DFT results

cadmium-doped Hf0.5Zr0.5O2 in the polar Pca2_1 phase, Cd on 6.25% of cation sites with compensating V_O on 3.12% of O sites, 0 GPa, Hf15Zr15Cd2O62 quasirandom supercell, single configuration | r2SCAN+rVV10 | mean net Bader charge of Cd: 1.32 e | mean net Bader charge of Hf: 2.72 e | mean net Bader charge of Zr: 2.69 e | mean net Bader charge of O: -1.35 e